Calculations on NiAs-type NiBi (space group P63/mmc) with r²SCAN yield a net magnetic moment μ of 0.00 μB/atom.

Calculations on TaMo5 (space group C2/m) with GGA-PBEsol yield a rigidity modulus of 120 GPa and a tensile modulus of 315 GPa.

With HSE, we obtain for monoclinic Cu₂HfSe₃ (space group C2/m) a calculated band gap of 1.20 eV.

With r2SCAN+rVV10, we obtain for monoclinic Cs₂Pb₂Te₃ (space group C2/c) a rigidity modulus of 7 GPa and a tensile modulus of 19 GPa.

With r2SCAN+rVV10, we obtain for tetragonal BiNbO₄ (space group I4₁/a) (remark: with spin-orbit coupling) a formation energy ΔEcp relative to the most competing phases of 35 meV per atom.

Calculations on the (321) surface of Nb4WSi3 (space group I4/mcm) with r²SCAN yield a work function of 4.28 eV.

With GGA-PBEsol, we obtain for monoclinic V₃Sb₄ (space group C2/m) an E_f of -0.13 eV per atom.

Calculations on tetragonal Sr₂Cu₂CoO₂S₂ (space group I4/mmm) with HSE yield a net magnetic moment μ of 0.00 μB/atom.

With HSE, we obtain for monoclinic Zn₂₄Ga₂₃AlO₂₄N₂₄ (space group Cm) a calculated band gap of 1.82 eV.

Calculations on orthorhombic CoNi₂ (space group Immm) (double counting: fixed, kelvin: 600) with r2SCAN+DMFT at 600 K with a fixed double counting, paramagnetic yield a DMFT-calculated electronic gap of the paramagnet of 0.0 eV.

With r²SCAN, we obtain for the tetragonal CdSb₂O₆ (110) surface (space group P4₂/mnm) a γ_surf of 1.09 J/m².

With r2SCAN+rVV10, we obtain for the (100) surface of C6Te2F12 (space group P21/c) a γ_surf of 0.11 J/m².

Calculations on triclinic SrSi₇P₁₀ (space group P1) with evGW0 from r2SCAN yield an Eg^dir (evGW₀) of 1.69 eV.

With r2SCAN+D4, we obtain for dehydroxylated pyrophyllite (Al₂Si₄O₁₁) (space group P1̄) a mass density of 2.61 g/cm3 and a formation energy ΔEcp relative to the most competing phases of 52 meV per atom.

Calculations on the orthorhombic MnPd₃Cu₄ (010) surface (space group Immm) with r²SCAN yield a γ_surf of 1.70 J/m².

With r²SCAN, we obtain for Ca2SnS4 (space group Cmmm) a net magnetic moment μ of 0.00 μB/atom.

Calculations on orthorhombic ZrSnTe₄ (space group Cmc2₁) with HSE yield a calculated band gap of 0.73 eV.

Calculations on monoclinic CsSbCl₄ (space group C2/m) with QSGW with the vertex yield a vertex-corrected QSGW band gap of 5.77 eV and an Eg^dir (QSGW + vertex) of 6.14 eV.

With r²SCAN, we obtain for a calcium interstitial (Caᵢ) in monoclinic Sc₅S₇ (space group C2/m) (remark: with the framework broken) an E_bind (single Ca interstitial) of -0.96 eV.

Calculations on cubic Cd₂Ta₂O₇ (space group Fd3̄m) with HSE yield a calculated band gap of 3.65 eV. In experiments on it, the band gap is 3.35 eV.

With r2SCAN+rVV10, we obtain for Ba2Y3S6 (space group C2/m) a calculated band gap of 0.00 eV.

Calculations on the tetragonal NaPt₄Ga₂ (100) surface (space group P4₂/mnm) with r²SCAN yield a work function of 3.91 eV.

With r²SCAN, we obtain for tetragonal Cu₄CdZnSn₂S₈ (space group P4̄2m) a rigidity modulus of 28 GPa and a tensile modulus of 75 GPa.

With r²SCAN, we obtain for orthorhombic Sr₂₃PtNb₄O₃₂ (space group Amm2) a largest local moment of 0.40 μ_B and a magnetization of 0.02 T.

Calculations on the (001) surface of MgMn2O4 (space group I41/amd) with r²SCAN yield an IP of 4.85 eV.

Calculations on the (010) surface of NbTe5 (space group Cmcm) with RPBE yield a RPBE ΔE_ads(*H) of 0.88 eV, a RPBE ΔE_ads(*N) of 1.77 eV and a hydrogen adsorption energy minus nitrogen adsorption energy calculated with the RPBE functional of -0.889 eV.

Calculations on triclinic Li₃CuNb₈O₂₂ (space group P1) with r2SCANh yield a net magnetic moment μ of 0.00 μB/atom.

With r2SCAN+rVV10, we obtain for olivine-type Mg₂SnS₄ a mass density of 3.25 g/cm3, a formation energy ΔEcp relative to the most competing phases of 20 meV per atom and a cohesive energy Ec of 3.95 eV per atom. In experiments on it, the density is 3.237 g/cm³ (orthorhombic, single crystal, calculated from X-ray cell).

With r²SCAN, we obtain for the tetragonal NiRh₃Zn₄ (111) surface (space group P4/mmm) (NM calculation) a γ_surf of 2.04 J/m².

With r²SCAN, we obtain for orthorhombic Sr₃MoN₄ (space group Pbca) a calculated band gap of 2.60 eV.

Calculations on IrCu48Sn15 (space group Fmm2) with r²SCAN yield an E_f of 0.04 eV per atom.

Calculations on orthorhombic CaNi₄Zn (space group Cmmm) with r²SCAN yield an E_f of -0.17 eV per atom.